Formula  System  Functional  Remark  Result
a-SiO2 with a surface OH coverage of 4.1 per nm²  bis(N,N'-diisopropylacetamidinato)manganese adsorbed on a full inhibitor layer of (dimethylamino)trimethylsilane (bound by SiMe3(NMe2) + H* → SiC3H9* + C2H7N; 2.8 per nm²), 1.45 nm² supercell  transition-state theory on optB88-vdW//r2SCAN+rVV10  not checked against measurements; one patch of a glass that a learned potential made; the slab has a lower form; with estimated vibrations  Arrhenius activation energy of molecular desorption (250 °C) 1.18 eV; log10 of the rate constant of molecular desorption in s⁻¹ (150 °C) 5.9; log10 of the rate constant of molecular desorption in s⁻¹ (250 °C) 8.6; log10 of the rate constant of molecular desorption in s⁻¹ (350 °C) 10.4
chlorinated monoclinic HfO2(-111), with 2.3 terminal Cl and 6.9 bridging Cl per nm²  tetrakis(tert-butoxo)hafnium adsorbed, 1.31 nm² cell  transition-state theory on ωB97M-V//r2SCAN+rVV10  not checked against measurements; includes the strain of a crowded layer  Arrhenius activation energy of molecular desorption (250 °C) 1.05 eV; log10 of the rate constant of molecular desorption in s⁻¹ (150 °C) 6.7; log10 of the rate constant of molecular desorption in s⁻¹ (250 °C) 9.1; log10 of the rate constant of molecular desorption in s⁻¹ (350 °C) 10.7; log10 of the rate constant of molecular desorption in s⁻¹ (450 °C) 11.8
clean W(110) surface  HfCl4 adsorbed on a full inhibitor layer of imidazole (bound by imidazole → C3H3N2* + ½ H2; 6.1 per nm²), 1.48 nm² supercell  transition-state theory on r2SCAN+rVV10  not checked against measurements; with estimated vibrations  Arrhenius activation energy of molecular desorption (250 °C) 1.09 eV; log10 of the prefactor of molecular desorption in s⁻¹ (250 °C) 18.3; log10 of the rate constant of molecular desorption in s⁻¹ (150 °C) 5.3; log10 of the rate constant of molecular desorption in s⁻¹ (250 °C) 7.8; log10 of the rate constant of molecular desorption in s⁻¹ (350 °C) 9.5
clean TiN(100)  SiH3(NSi2H6) adsorbed on a full inhibitor layer of aniline (bound by aniline → C6H6N* + ½ H2; 4.5 per nm²), less one molecule per cell,, 1.78 nm² supercell  transition-state theory on rev-vdW-DF2//r2SCAN+rVV10  not checked against measurements; with estimated vibrations  Arrhenius activation energy of molecular desorption (250 °C) 1.03 eV; log10 of the rate constant of molecular desorption in s⁻¹ (150 °C) 7.8; log10 of the rate constant of molecular desorption in s⁻¹ (250 °C) 10.1; log10 of the rate constant of molecular desorption in s⁻¹ (350 °C) 11.7
clean Ru(10-10) surface  HfCl4 adsorbed on a full inhibitor layer of (dimethylamino)trimethylsilane (bound by SiMe3(NMe2) → SiC5H14N* + ½ H2; 2.2 per nm²), 0.92 nm² supercell  transition-state theory on optB88-vdW//r2SCAN+rVV10  not checked against measurements; it binds more strongly between the inhibitors; its electronic state is in doubt; r2SCAN+rVV10's magnetism here may be an artefact; with estimated vibrations  Arrhenius activation energy of molecular desorption (250 °C) 0.86 eV; log10 of the rate constant of molecular desorption in s⁻¹ (150 °C) 7.6; log10 of the rate constant of molecular desorption in s⁻¹ (250 °C) 9.6; log10 of the rate constant of molecular desorption in s⁻¹ (350 °C) 10.9